Simulation summary

Crystal & Case & Functional & Remark & Elastic stiffness C$_{11}$ [GPa] & Elastic stiffness C$_{22}$ [GPa] & Elastic stiffness C$_{33}$ [GPa] & Elastic stiffness C$_{23}$ [GPa] & Elastic stiffness C$_{13}$ [GPa] & Elastic stiffness C$_{12}$ [GPa] \\
\hline
Pca2₁ ZrO$_{2}$ with 6.25% Sc on cation sites, compensated by vacancies on 1.56% of O sites & (001) film at +2% biaxial strain, one quasi-random Zr30Sc2O63 cell, single domain, axis 1 the long one and 3 along the polarization as counted from fluorite & GGA-PBEsol & not checked against measurements & 248 & 339 & 332 & 106 & 76 & 78 \\